Task: estimate the r2SCAN result for the (20-21) surface plane of ytterbium magnesium hydride (Yb4Mg3H14) [No. 189] (terminated by 3 H (out of 5 H) over H, from the bulk band edges).
Answer: ionization potential 2.7 eV